Computed values

ZrNi₂Te₃ (No. 11)
functional: r²SCAN+rVV10
net magnetic moment μ: 0.13 Bohr magnetons per atom

Ga₂Sr₅Sb (No. 140)
functional: DFT-r2SCAN
net magnetic moment μ: 0.29 Bohr magnetons per atom